{"compound": "MoO(C6H6)(ads) on Mo(111)", "method": "rev-vdW-DF2", "shortest bond from adsorbate Mo to surface Mo [Å]": 2.60, "shortest bond from adsorbate C to surface Mo [Å]": 2.22, "shortest bond from adsorbate H to surface Mo [Å]": 2.08, "shortest bond from adsorbate O to surface Mo [Å]": 1.89, "longest Mo-C bond length within the adsorbate [Å]": 2.48, "longest C-C bond length within the adsorbate [Å]": 1.46}